Crystal, Symmetry, System, Method, Computed band gap [eV]
Ga2Al2BP5, "R3m, rhombohedral", at the lattice parameters of Ga2Al2BAs5, HSE06 hybrid DFT, 1.31
InGa2AsSb2, "Cm, monoclinic", -, GGA-PBEsol, 0.00